First-principles data

At the r2SCAN level, an O atom (bonded to 1 In, 1 Ga and 1 Zn; to 1 In, 1 Ga and 2 Zn without the defect; 1.99 Å from the defect) at an O vacancy (charge +2; the missing O was bonded to 1 In and 3 Ga; nearest metals Ga at 2.1 Å, Ga at 2.2 Å, Ga at 2.3 Å, In at 2.5 Å and Ga at 3.1 Å) in amorphous In-Ga-Zn oxide (In:Ga:Zn = 1:4:1) (remark: not checked against measurements; a learned potential made the glass; includes a lasting rearrangement of the glass; without the cell's charged background, about 0.2 eV higher per unit of positive charge; with the core hole its sign may differ) shows an initial-state O 1s core-level binding energy shift relative to the O average in the defect-free film of 0.19 eV and an initial-state chemical shift of the O 1s XPS binding energy from the same atom's defect-free value of 0.18 eV.

At the r2SCAN level, an O atom (bonded to 1 In and 2 Ga; 3.31 Å from the defect) at an O vacancy holding one H (charge -1; as H on metal; the missing O was bonded to 2 In, 1 Ga and 1 Zn; nearest metals In at 1.7 Å, Zn at 2.2 Å, Ga at 2.3 Å, In at 3.1 Å and Ga at 3.4 Å) in non-crystalline In–Ga–Zn oxide with [In]:[Ga]:[Zn] = 2:3:1 (remark: not checked against measurements; a learned potential made the glass; it may ionize in a larger cell; metals trap two of the electrons, and in HSE06 such forms are almost never as stable as charge +1; without the cell's charged background, about 0.2 eV higher per unit of positive charge; with the core hole its sign may differ) shows an initial-state O 1s core-level binding energy shift relative to the O average in the defect-free film of 0.32 eV and an initial-state chemical shift of the O 1s XPS binding energy from the same atom's defect-free value of 0.04 eV.

According to r2SCAN, an O atom (bonded to 1 In and 2 Ga; 2.92 Å from the defect) at interstitial H (charge +1; as a hydroxyl; nearest metals Ga at 2.5 Å, In at 2.6 Å, Ga at 2.7 Å, Ga at 2.8 Å and In at 3.2 Å) in amorphous ternary oxide containing indium and gallium in a mole ratio of 1 to 2 (remark: not checked against measurements; a learned potential made the glass; without the cell's charged background, about 0.2 eV higher per unit of positive charge; with the core hole its sign may differ) has an initial-state O 1s core-level binding energy shift relative to the O average in the defect-free film of 0.09 eV and an initial-state chemical shift of the O 1s XPS binding energy from the same atom's defect-free value of 0.13 eV.

According to r2SCAN, an O atom (bonded to 2 Ga and 1 Zn; 2.67 Å from the defect) at interstitial H (charge -1; as a hydroxyl; nearest metals Ga at 2.4 Å, Ga at 2.6 Å, Zn at 2.6 Å, Zn at 2.8 Å and Zn at 3.0 Å) in amorphous ternary oxide containing gallium and zinc in a mole ratio of 1 to 2 (remark: not checked against measurements; a learned potential made the glass; metals trap two of the electrons, and in HSE06 such forms are almost never as stable as charge +1; without the cell's charged background, about 0.2 eV higher per unit of positive charge; with the core hole its sign may differ) has an initial-state O 1s core-level binding energy shift relative to the O average in the defect-free film of -0.36 eV and an initial-state chemical shift of the O 1s XPS binding energy from the same atom's defect-free value of -0.50 eV.

According to r2SCAN, an O atom (bonded to 1 In and 3 Zn; 3.29 Å from the defect) at an O vacancy holding one H (charge -1; as H on metal; the missing O was bonded to 2 In and 2 Zn; nearest metals Zn at 1.8 Å, Zn at 1.9 Å, In at 2.1 Å, In at 2.6 Å and Zn at 3.7 Å) in amorphous In-Ga-Zn oxide (In:Ga:Zn = 3:1:1) (remark: not checked against measurements; a learned potential made the glass; it may ionize in a larger cell; metals trap two of the electrons, and in HSE06 such forms are almost never as stable as charge +1; without the cell's charged background, about 0.2 eV higher per unit of positive charge; with the core hole its sign may differ) has an initial-state O 1s core-level binding energy shift relative to the O average in the defect-free film of 0.46 eV and an initial-state chemical shift of the O 1s XPS binding energy from the same atom's defect-free value of -0.09 eV.

According to r2SCAN, an O atom (bonded to 1 In, 2 Ga and 1 Zn; 3.10 Å from the defect) at an O vacancy with one H 2.1 Å away (charge -1; as H on metal; the missing O was bonded to 2 Ga and 1 Zn; the metals nearest to the vacant site are Ga at 1.6 Å, Zn at 1.9 Å, Ga at 1.9 Å, Ga at 2.7 Å and Zn at 3.4 Å) in non-crystalline In–Ga–Zn oxide with [In]:[Ga]:[Zn] = 2:1:1 (remark: not checked against measurements; a learned potential made the glass; it may ionize in a larger cell; metals trap two of the electrons, and in HSE06 such forms are almost never as stable as charge +1; without the cell's charged background, about 0.2 eV higher per unit of positive charge; with the core hole its sign may differ) has an initial-state O 1s core-level binding energy shift relative to the O average in the defect-free film of 0.74 eV and an initial-state chemical shift of the O 1s XPS binding energy from the same atom's defect-free value of -0.01 eV.

At the r2SCAN level, an O atom (bonded to 1 In and 2 Ga; 2.75 Å from the defect) at an O vacancy (charge +2; the missing O was bonded to 1 In, 1 Ga and 2 Zn; nearest metals Zn at 1.9 Å, Ga at 2.0 Å, Zn at 2.4 Å, In at 2.5 Å and Ga at 3.2 Å) in a-InGaZnO$_4$ (remark: not checked against measurements; a learned potential made the glass; without the cell's charged background, about 0.2 eV higher per unit of positive charge; with the core hole its sign may differ) shows an initial-state O 1s core-level binding energy shift relative to the O average in the defect-free film of 0.02 eV and an initial-state chemical shift of the O 1s XPS binding energy from the same atom's defect-free value of 0.14 eV.

According to r2SCAN, an O atom (bonded to 2 Ga and 1 Zn; 2.87 Å from the defect) at an O vacancy (charge 0; the missing O was bonded to 2 Ga and 2 Zn; nearest metals Zn at 1.5 Å, Ga at 1.5 Å, Zn at 2.3 Å, Ga at 2.3 Å and Ga at 3.5 Å) in non-crystalline In–Ga–Zn oxide with [In]:[Ga]:[Zn] = 1:3:2 (remark: not checked against measurements; a learned potential made the glass; with the core hole its sign may differ) has an initial-state O 1s core-level binding energy shift relative to the O average in the defect-free film of -0.21 eV and an initial-state chemical shift of the O 1s XPS binding energy from the same atom's defect-free value of -0.38 eV.